Calculated properties

InAlN2 [P3m1] by r2SCAN+rVV10 -> calculated direct band gap 1.356 eV [experiment: Al0.5In0.5N (alloy, wurtzite, P63mc): optical gap 2.56 eV (film, sputtered on sapphire, degenerate n-type 10^20-10^21 cm-3, Burstein-Moss shifted)]
trigonal Cd3Mg3S5Se [#156] by HSE06@PBE -> calculated direct band gap 2.645 eV
rhombohedral Zn2HfSnO6 [#146], +1.5% [0001]/[11-20] shear strain by AM05 -> calculated direct band gap 2.516 eV
rhombohedral AlBN2 [#160] by HSE06@PBE -> calculated direct band gap 5.365 eV
monoclinic Ge8SSe7 [#6] by LAK -> calculated direct band gap 1.088 eV
MgSnS2, atomically thin sheet, uniaxially strained by +1% along a shortest lattice vector by HSE06@PBE -> calculated direct band gap 2.467 eV
tetragonal Au2ClBr [#109] by PBE0@PBE -> calculated direct band gap 3.673 eV
trigonal Pb5HgS3Te3 [#156] by B3LYP -> calculated direct band gap 1.522 eV